First-principles data

Calculations on LaAlTiO5 (C2/c) (+3% biaxial strain in the (001) plane, other dimensions held) with HSE yield a conduction-band effective mass of 1.07 m0. Calculations on tetragonal LaScRh$_{2}$Te$_{2}$ (P$\bar{4}$m2, #115) with r²SCAN yield a conduction-band effective mass of 0.48 m0.